With MS-PBEl, we obtain for tetragonal ReTa₈ (I4/mmm, tetragonal) a DOS within ~0.2 eV of EF of 1.040 states/eV per atom.

Calculations on MoPt2-type Ni₂V with r2SCAN+rVV10 yield a DOS within ~0.2 eV of EF of 0.808 states/eV per atom and an average Fermi velocity of 3.658 10⁵ m/s.